Compound, Symmetry, System, Functional, Remark, Result
CoPd5Br2, -, 2D form, WC, -, DOS within ~0.2 eV of E_F 1.172 states/eV per atom; spin polarization ratio near the Fermi energy -50.17 %; maximum atom-resolved spin moment 2.336 μB
PtSeTe, P3m1, -, optB88-vdW, -, DOS within ~0.2 eV of E_F 0.328 states/eV per atom
VSSe, P3m1, "(0001) plane strained biaxially by +1.6%, remaining dimensions unchanged", DFT (LDA), -, DOS within ~0.2 eV of E_F 0.843 states/eV per atom; maximum atom-resolved spin moment 0.004 μB
fluorite-type AuGa2, -, -, DFT-r2SCAN, -, DOS within ~0.2 eV of E_F 0.289 states/eV per atom; mean Fermi velocity ⟨v_F⟩ 11.71 10⁵ m/s
MnCoPtNi, Pmmm, -1.5% biaxial strain in the (100) plane, DFT-PBEsol, doubtful, DOS within ~0.2 eV of E_F 1.087 states/eV per atom; spin polarization ratio near the Fermi energy 31.95 %
PtNi3Ge2Si2, Pm, +3.6% (100) biaxial strain, AM05, -, DOS within ~0.2 eV of E_F 0.369 states/eV per atom; energy relative to the unstrained structure 22.71 meV per atom; average in-plane stress (tensile positive) 6.420 GPa
TiMoCo4, F-43m, -, LAK, -, DOS within ~0.2 eV of E_F 1.579 states/eV per atom
PdIn, Pm-3m, -, DFT (LDA), -, DOS within ~0.2 eV of E_F 0.359 states/eV per atom; mean Fermi velocity ⟨v_F⟩ 10.16 10⁵ m/s
AgO, P42/mmc, "+1.6% biaxial strain in the (001) plane, other dimensions held", DFT-r2SCAN, -, DOS within ~0.2 eV of E_F 0.433 states/eV per atom; mean Fermi velocity ⟨v_F⟩ 3.611 10⁵ m/s; energy relative to the unstrained structure 4.558 meV per atom; average in-plane stress (tensile positive) 3.382 GPa
PtPd3CuAl3, P4mm, -1.2% (100) biaxial strain, DFT-PBE, -, DOS within ~0.2 eV of E_F 0.351 states/eV per atom; average in-plane stress (tensile positive) -0.326 GPa
ScNbNi2, Pm, "ε_[100] = -2.4%, uniaxial", DFT-PBE, -, DOS within ~0.2 eV of E_F 0.727 states/eV per atom; mean Fermi velocity ⟨v_F⟩ 2.181 10⁵ m/s
Au7Zn, P2/m, +1.5% axial strain along [010] at fixed cross-section, DFT-PBEsol, -, DOS within ~0.2 eV of E_F 0.297 states/eV per atom; energy relative to the unstrained structure 2.416 meV per atom; uniaxial stress (tension positive) 2.888 GPa
GaNiO3, R-3, -, DFT-PBEsol, "not the ground state; doubtful: the run may have ended in a false, metastable or unconverged electronic or spin state", DOS within ~0.2 eV of E_F 0.721 states/eV per atom; maximum atom-resolved spin moment 0.705 μB
ilmenite-type CoMnO3, -, -0.8% (0001) biaxial strain, DFT-PBEsol, not the ground state, DOS within ~0.2 eV of E_F 0.811 states/eV per atom; spin polarization ratio near the Fermi energy -46.06 %; maximum atom-resolved spin moment 2.726 μB; energy relative to the unstrained structure 1.337 meV per atom; average in-plane stress (tensile positive) -2.490 GPa
PdNi, P-6m2, +2.25% (10-10) biaxial strain, AM05, -, DOS within ~0.2 eV of E_F 1.965 states/eV per atom; mean Fermi velocity ⟨v_F⟩ 2.197 10⁵ m/s; spin polarization ratio near the Fermi energy -80.85 %; maximum atom-resolved spin moment 0.871 μB; energy relative to the unstrained structure 11.97 meV per atom; average in-plane stress (tensile positive) 6.478 GPa
MoReS3Te, P3m1, -, PBE+D3(BJ), -, DOS within ~0.2 eV of E_F 0.496 states/eV per atom